Task: estimate the LDA (VWN) result for NbPtAl2 (I-4m2) (lattice parameters set to NbNiAl2 values).
Answer: density of states within about 0.2 eV of the Fermi level 0.810 states/eV per atom and mean Fermi velocity 3.009 10⁵ m/s

Q: What does r2SCAN+rVV10 give for SnPt2Te6 (P-3m1)?
A: The density of states within about 0.2 eV of the Fermi level is 0.425 states/eV per atom.

Task: estimate the LDA result for La2ScTiO6 (Fm-3m).
Answer: density of states within about 0.2 eV of the Fermi level 0.405 states/eV per atom

Q: What does LDA (VWN) give for Cu2In2Bi (P3m1)?
A: The density of states within about 0.2 eV of the Fermi level is 0.398 states/eV per atom.

Q: What does SCAN give for stumpflite (PtSb) (under biaxial strain of +2% in the (0001) plane)?
A: The density of states within about 0.2 eV of the Fermi level is 0.395 states/eV per atom, the mean Fermi velocity is 8.500 10⁵ m/s, the energy relative to the unstrained cell is 12.28 meV/atom and the mean in-plane stress, positive in tension is 4.857 GPa.

Q: What does PBE give for L10 MgIn (under biaxial strain of -2% in the (110) plane)?
A: The density of states within about 0.2 eV of the Fermi level is 0.405 states/eV per atom, the mean Fermi velocity is 12.67 10⁵ m/s and the mean in-plane stress, positive in tension is -1.497 GPa.

Q: What does LDA give for Ni4Al3Sn (Im-3m)?
A: The density of states within about 0.2 eV of the Fermi level is 0.343 states/eV per atom.

Q: What does PBEsol give for Sc2AuCdGe2 (Pmm2)?
A: The density of states within about 0.2 eV of the Fermi level is 0.502 states/eV per atom.